[DFT-LDA] InS in P63/mmc, No. 194, sheet, 3 layers thick: E_vac − E_CBM = 5.07 eV
[GGA-PBEsol] ordered Ge0.75Si0.25 (11-20) in P3m1, No. 156, 11.9 Å slab, dangling bonds saturated with H: E_vac − E_CBM = 3.53 eV
[GGA-PBEsol] InAs, (110) film, approximately 9 Å thick, with Sb on the outermost As sites: E_vac − E_CBM = 3.86 eV
[GGA-PBE] karrooite (MgTi2O5) in Cmcm, (001) surface, 15.0 Å film: E_vac − E_CBM = 3.95 eV
[HSE06@PBE] In2Al3P5 in Imm2, (100) surface, 8.0 Å film: E_vac − E_CBM = 3.92 eV
[MS2] HfSSe in P2/m, No. 10, sheet, 4 layers thick: E_vac − E_CBM = 5.34 eV
[r2SCAN+D3(BJ)] chalcopyrite CuGaSe2 (110) in I-42d, No. 122, film 6.0 angstroms in thickness: E_vac − E_CBM = 4.59 eV [measured: CuGaSe2 (I-42d): electron affinity 4 eV]
[HSE03] In3P2As (100) in I-4m2, No. 119, film 8.5 angstroms in thickness: E_vac − E_CBM = 3.85 eV